DFT results

Formula; Space group; Case; Theory; Result
Mn2PtZn intermetallic; P4/mmm; -; WC; "N(E) within ~0.4 eV of E_F 0.773 states/eV per atom; highest spin moment of any atom 3.528 Bohr magnetons"
TaNb intermetallic; P4/nmm; P4/nmm atomic arrangement with 50% mixed pairs; RPBE; N(E) within ~0.4 eV of E_F 1.352 states/eV per atom